BEEF-vdW gives SnInNi2 in P63/mmc a ΔH_f of -0.13 eV per atom.

DFT-LDA predicts that Pb3MgS2Se2 in Pmm2 (remark: doubtful: it includes the strain energy of another functional's geometry) has a ΔH_f of -0.71 eV per atom.

rVV10 predicts that ZrTi3P2Se4 in Pm has a ΔH_f of -1.14 eV per atom.

LAK predicts that Sn2HfGeO8 in Immm (remark: doubtful: it includes the strain energy of another functional's geometry) has a ΔH_f of -2.40 eV per atom.

MACE-MPA-0 (machine-learned potential) predicts that TiTa3 in P4/mmm has a ΔH_f of 0.05 eV per atom.

RPA@r2SCAN predicts that NbPbO3 in Pm-3m (remark: doubtful: it includes the strain energy of another functional's geometry) has a ΔH_f of -2.12 eV per atom.

RPA@r2SCAN predicts that NiSn2F6 in P-3 (remark: doubtful: it includes the strain energy of another functional's geometry) has a ΔH_f of -2.13 eV per atom.

DFT-LDA gives Sn4Cu3 in C2/m (remark: doubtful: it includes the strain energy of another functional's geometry) a ΔH_f of -0.01 eV per atom.